At the rev-vdW-DF2 level, a neutral La-on-Al antisite in LaScAl2 (Fm-3m) (64-atom cell) shows a near-Fermi-level density of states (DOS, window half-width ≈ 0.4 eV) of 0.563 states/eV per atom.

According to rVV10, orthorhombic lanthanum gold silicide LaAuSi (Cmcm) has a near-Fermi-level density of states (DOS, window half-width ≈ 0.4 eV) of 0.576 states/eV per atom.

At the r2SCAN level, the V_Co⁰ defect (next to 4 Co and 4 Fe) in tetragonal Fe-Co compound FeCo2 (P4/mmm) (periodic cell with 24 atoms) shows a near-Fermi-level density of states (DOS, window half-width ≈ 0.4 eV) of 0.581 states/eV per atom, a spin polarisation near the Fermi level of -54.96 %, a total spin magnetic moment of the cell of 51.18 μB and a largest atomic spin magnetic moment of 3.093 μB.

According to r2SCAN, the Pt_Fe defect (next to 4 Al and 4 Fe) in D03 triiron aluminide (with 16.7% platinum) has a near-Fermi-level density of states (DOS, window half-width ≈ 0.4 eV) of 0.627 states/eV per atom, a spin polarisation near the Fermi level of -44.16 %, a total spin magnetic moment of the cell of 12.45 μB and a largest atomic spin magnetic moment of 2.816 μB.

At the PBEsol level, the Co_Cu defect in orthorhombic La-Sc-Cu compound LaScCu4 (Cmmm) (1 of 16 replaced) shows a near-Fermi-level density of states (DOS, window half-width ≈ 0.4 eV) of 0.682 states/eV per atom.

According to PBEsol, the Al_Co defect in tetragonal cobalt zirconium silicide Co2ZrSi2 (I4/mmm) (1 of 10 replaced) has a near-Fermi-level density of states (DOS, window half-width ≈ 0.4 eV) of 0.567 states/eV per atom.

At the r2SCAN level, the V_Sb⁰ defect in monoclinic SbTeTi (C2/m) (periodic cell with 30 atoms) shows a near-Fermi-level density of states (DOS, window half-width ≈ 0.4 eV) of 0.395 states/eV per atom.

According to HSE06, tetragonal Ta-W compound TaW (P4/nmm) has a near-Fermi-level density of states (DOS, window half-width ≈ 0.4 eV) of 0.582 states/eV per atom.